Task: estimate the r2SCAN result for Sc2Rh5P2 [P4/mmm].
Answer: mean Bader charge on scandium atoms 1.69 e, mean Bader charge on rhodium atoms -0.59 e and mean Bader charge on phosphorus atoms -0.22 e

Task: estimate the r2SCAN result for Cs4EuMg3F12 [R-3m].
Answer: mean Bader charge on cesium atoms 0.91 e, mean Bader charge on europium atoms 1.68 e, mean Bader charge on magnesium atoms 1.78 e and mean Bader charge on fluorine atoms -0.89 e

Task: estimate the r2SCAN result for Ti2RhIr [Cmmm].
Answer: mean Bader charge on titanium atoms 1.49 e, mean Bader charge on rhodium atoms -1.27 e and mean Bader charge on iridium atoms -1.72 e

Q: What does r2SCAN give for Ba2Au2In [Cmmm]?
A: The mean Bader charge on barium atoms is 1.25 e, the mean Bader charge on gold atoms is -0.92 e and the mean Bader charge on indium atoms is -0.65 e.

Task: estimate the r2SCAN result for KTaO3 [Pm-3m].
Answer: mean Bader charge on potassium atoms 0.84 e, mean Bader charge on tantalum atoms 3.04 e and mean Bader charge on oxygen atoms -1.29 e

Q: What does r2SCAN give for Sc4RhIr3 [I4/mmm]?
A: The mean Bader charge on scandium atoms is 1.62 e, the mean Bader charge on rhodium atoms is -1.28 e and the mean Bader charge on iridium atoms is -1.73 e.

Q: What does r2SCAN give for YGe [I41/amd]?
A: The mean Bader charge on yttrium atoms is 1.54 e and the mean Bader charge on germanium atoms is -1.54 e.

Task: estimate the r2SCAN result for Hf4AlC2P [P-6m2].
Answer: mean Bader charge on hafnium atoms 1.74 e, mean Bader charge on aluminum atoms -0.93 e, mean Bader charge on carbon atoms -2.22 e and mean Bader charge on phosphorus atoms -1.59 e